## vapor-phase oxidative addition (OA) step Ir(CH$_2$CHCH$_2$)(CO)$_2$ + SiH$_2$Cl$_2$ → Ir(CH$_2$CHCH$_2$)(SiH$_2$Cl)Cl(CO)$_2$
ωB97X-D3(BJ) results
remark: the path may end in a higher isomer of the product
Si···Cl distance for the cleaved bond in the product: 4.80 Å
Si–Cl Mayer bond order in the product (broken bond): 0.12
Mayer bond order of the new Ir-Si bond in the product: 0.84

## prereaction adduct in the vapor-phase silylation AlCl₃ + Si₂Cl₆ → Al(SiCl₃)Cl₂ + SiCl₄, 2S+1 = 1
ωB97X-D3(BJ) results
Si–Cl separation for the bond created by the reaction: 3.52 Å
Si-Cl Mayer bond order (bond formed by the reaction): 0.04

## product complex of the gas-phase reaction MoOCl4 + Si(OH)3(Si(OH)3) → MoO(Si(OH)3)Cl3 + SiCl(OH)3, singlet; second reactant: a molecular model of an oxygen vacancy, which is an Si-Si bond; surface modeled: silica
ωB97X-D3(BJ) results
Si–Cl separation for the bond created by the reaction: 2.04 Å
Si-Cl Mayer bond order (bond formed by the reaction): 1.18

## the transition state of the gas-phase silylation WOCl4 + Si2Cl6 → WO(SiCl3)Cl3 + SiCl4, singlet path
ωB97X-D3(BJ) results
forming Si–Cl bond length: 2.12 Å
forming-bond Si-Cl Mayer BO: 0.93